Simulation summary

crystal; space group; method; result
tetragonal Ir2CrAl; I4/mmm; r2SCAN; "imaginary part of the interband dielectric function at 0.5 eV 35; imaginary part of the interband dielectric function at 0.75 eV 22; imaginary part of the interband dielectric function at 1 eV 22; imaginary part of the interband dielectric function at 1.25 eV 25; imaginary part of the interband dielectric function at 1.5 eV 28; imaginary part of the interband dielectric function at 2 eV 28"
monoclinic Au6Ga2Ge; C2/m; r2SCAN; g(E_F) 0.30 per eV per atom